Computed values

1. gaseous trimethyl(trimethylphosphine)gold (AuMe3(PMe3)), Au atom (bonded to 3 C and P), isolated molecule: RPBE ΔSCF on r2SCAN+rVV10 geometries (remark: its lab check passed, but lacked some of these elements; its calibration, in a metal, may not carry over; less sure for a transition metal in a compound) Au 4f7/2 photoelectron peak position on a vacuum-referenced binding-energy scale calibrated with one experimental line 90.78 eV
2. Cu in Fm-3m, S on Cu's site: r2SCAN (remark: not checked against measurements) relative formation energy of S (most stable site = 0) 0.00 eV
3. amorphous In-Zn oxide (In:Zn = 1:1), O atom (bonded to 4 In; 3.43 Å from the defect) at an O vacancy holding one H (charge +1; as H on metal; the missing O was bonded to 3 In and 1 Zn; nearest metals Zn at 1.9 Å, In at 2.2 Å, In at 2.6 Å, In at 2.7 Å and Zn at 2.7 Å): LAK on r2SCAN geometries (remark: such values missed their lab check; a learned potential made the glass; the sign means little, as η is near 1) ¹⁷O quadrupole coupling C_Q (eQV_zz/h) 1.58 MHz
4. amorphous In-Ga-Zn-O (In:Ga:Zn = 1:3:2), O atom (bonded to 2 In and 1 Zn; 3.00 Å from the defect) at an O vacancy (charge +2; the missing O was bonded to 1 In, 1 Ga and 2 Zn; nearest metals In at 2.4 Å, Zn at 2.5 Å, Zn at 2.8 Å, Ga at 3.0 Å and Ga at 3.3 Å): LAK on r2SCAN geometries (remark: such values missed their lab check; a learned potential made the glass) ¹⁷O quadrupole coupling C_Q (eQV_zz/h) -4.51 MHz
5. gaseous bis(1-dimethylamino-2-methyl-2-propoxo)tin (Sn(dmamp)2), C atom (bonded to 2 H, N and C; one of 2 alike), isolated molecule: r2SCAN ΔSCF on r2SCAN+rVV10 geometries C 1s photoelectron peak position on a vacuum-referenced binding-energy scale calibrated with one experimental line 290.70 eV, C 1s BE shift from C with 4 bonded H neighbors in CH₄ vapor -0.14 eV, ΔBE_initial(C 1s) vs. C bonded to 4 H in CH₄(g) 1.15 eV, screening contribution to the C 1s binding energy shift with respect to C bound to 4 H atoms in gaseous CH₄ -1.29 eV
6. bare, unpassivated amorphous InGaZnO₄, Cl atom (bonded to In) of intact adsorbed InCl3, coverage 0.86 per nm²: HSE06 ΔSCF on r2SCAN+rVV10 geometries (remark: its lab check passed, but had no case like this; one small patch, and a learned potential made the glass) Cl 2p3/2 core-electron binding energy (CEBE) from the adsorbate-free substrate's vacuum level on a scale anchored to one measured line 204.20 eV
7. [Pt(NH₂OH)(H₂O)₃]²⁺ dissolved in water, square planar, singlet, ligand bound by 1 amine N, protonated at O on N; ligand, in any protonation state: hydroxylamine: ωB97M-V/SMD//B3LYP-D4 with no outer waters Wiberg bond order between platinum and the ligand's amine nitrogen 0.53, lowest Pt–OH2 Wiberg bond index 0.30, maximum Pt–OH₂ Wiberg bond index 0.37
8. third transition state in the aqueous cleavage of the Ge-O bond of GeF3-OSiH3 (a cluster model of SiGe's oxide) by HF2⁻, 3 further explicit waters, etchant at 1 mol/L, associative path; at this point: H transfer: B3LYP-D4/C-PCM Ge–O(leaving group) distance 1.940 Å, imaginary frequency (absolute value) 396 cm^-1
9. CoSi2 in Fm-3m, free-standing 1.53 nm thick (111) film, 15 atomic layers, both faces Si-terminated and cut 0.77 Å above the next Co layer, 300 K, current along [1-21]: RPBE on rescaled r2SCAN geometries (remark: not checked against measurements) ballistic conductance per width G/W at -0.2 eV relative to the Fermi level 16.6 G₀/nm, ballistic conductance per width G/W at -0.1 eV relative to the Fermi level 15.8 G₀/nm, ballistic conductance per width G/W at +0.1 eV relative to the Fermi level 14.9 G₀/nm, ballistic conductance per width G/W at +0.2 eV relative to the Fermi level 13.1 G₀/nm
10. wz-CoO(0001) with 5.7 bridging OH nm⁻², as a model of the native oxide on cobalt, reaction MoO2Cl2 → MoO2Cl* + Cl*, 1.40 nm² cell, gas at 10 Pa: transition-state theory on optB88-vdW//r2SCAN+rVV10 (remark: r2SCAN+rVV10 missed its lab check on sticking probabilities; includes a rearrangement of the surface; other bonds change too; this method nearly closes the oxide's gap) Arrhenius activation energy of the surface reaction starting from the adsorbed state at 250 °C 0.57 eV, log10[k(250 °C)/s⁻¹] for the adsorbed precursor state reacting 7.4, log₁₀ of the forward reaction rate per surface site (s⁻¹) at 250 °C, back reaction ignored 4.2
11. tungsten in Im3̄m, cubic, under a constant hydrostatic tension of 2 GPa, in tension along [111], other stresses relaxed, stress and strain counted from the hydrostatic state: r2SCAN ΔH at tensile strain ε = 15% 276.7 meV/atom, ΔH at tensile strain ε = 17.5% 355.5 meV/atom, ΔH at tensile strain ε = 20% 440.1 meV/atom, ΔH at tensile strain ε = 22.5% 529.3 meV/atom, ΔH at tensile strain ε = 25% 621.1 meV/atom, ΔH at tensile strain ε = 27.5% 712.7 meV/atom
12. w-Al₀.₇₅Sc₀.₂₅N with Be at 18.8% of the metal sites and charge-balancing vacancies at 6.25% of the N sites, stress-free, one quasi-random Al27Sc12Be9N45 cell, single domain: r2SCAN+rVV10 clamped-ion piezoelectric coefficient e33 -0.26 C/m², piezoelectric tensor component e33, internal-displacement contribution 2.82 C/m², clamped-ion component C33 of the elastic tensor 343 GPa
13. C segregant at the Ta-terminated Rh(111)/WC-type TaN(0001) coincidence interface, most stable site, one solute atom per 1.00 nm², matched at 16:13 surface cells, rotated by 13.9°, TaN strained by 1.5% and 1.5%: r2SCAN (remark: an idealized interface, with no sites tried inside the TaN) smallest C-Rh spacing around the C solute 2.01 Å, smallest C-Ta spacing around the C solute 2.20 Å, Bader partial charge of the C impurity atom -1.23 e, V_Voronoi of the C solute 10.0 Å^3
14. anatase-type TiO₂ with Sn occupying 2 of the Ti sites in 8 formula units, one quasi-random cell, stress-free, space group C2/m: r2SCAN+rVV10 (remark: not checked against measurements) average bond length dav of Ti 1.952 Å, shortest bond distance involving titanium 1.892 Å, effective co-ordination number of titanium 5.9, maximum Ti displacement from the ideal position 0.07 Å, average bond length dav of Sn 2.039 Å, shortest bond distance involving tin 2.018 Å
15. a 2-atom Ti cluster on θ-TaN(0001), with a full layer of NH in the places of the next N, lowest form found, including any reaction with the surface: r2SCAN+rVV10 (remark: this method missed its lab check; it reacts with the surface, and a lower structure may well be missing; the program warned about an electronic state; the slab's magnetism may be an artefact; an idealized termination) Eb = [n E_adatom/slab − E_cluster/slab − (n − 1) E_slab]/n 0.04 eV, excess energy per atom relative to the bulk metal -1.73 eV, binding energy per atom relative to free atoms (positive = bound) 6.61 eV
16. GaCl₃ on amorphous HfO₂ with 6.7 OH/nm², coverage 0.84 per nm², intact: ωB97M-V//r2SCAN+rVV10 (remark: not checked against measurements; one small patch, and a learned potential made the glass; counts from the monomer, though the vapour can be largely dimers; a bond of the surface opens) adsorption energy, negative when adsorption is favourable -2.32 eV